Simulation summary

r2SCAN predicts that Fe1 Ni2 Pt6 (No. 136) has a magnetization of 0.66 T and an electron spin polarisation at εF of -34 %.
r²SCAN+rVV10 predicts that S2 Ta3 Te4 (No. 156) has a magnetization of 0.11 T and an electron spin polarisation at εF of -28 %.
r2SCAN gives Hf4 Mn5 V3 (No. 38) a magnetization of 0.28 T and an electron spin polarisation at εF of -4 %.
r2SCAN gives CrRh6Zn5 (Cmmm) a magnetization of 0.17 T and an electron spin polarisation at εF of 22 %.